{"formula": "Ag₂Hg₆BiSbO₁₂", "sg": "R3̄", "xc": "SevenNet-l3i5+D3(BJ) (machine-learned potential)", "remark": "doubtful: the cell and its end members may not have kept one structure", "energy of mixing from AgHg3SbO6 and AgHg3BiO6 in the R-3c structure [meV/atom]": 0.603}